[PBEsol] Zn2SSe (R3m), (11-20) surface, 5.8 Å film: surface formation energy = 0.48 J m-2
[PBEsol] B2Ba2CaO6 (No. 12), (100) face, 12.6 Å slab: surface formation energy = 0.87 J m-2
[PBEsol] GeSiO4 (Pmn21), (100) surface, 8.3 Å film (remark: doubtful: it includes the strain energy of another functional's geometry): surface formation energy = 2.20 J m-2
[PET-MAD-S 1.6 (machine-learned potential)] AlBP2 (C2/m), (100) surface, 11.7 Å film: surface formation energy = 0.71 J m-2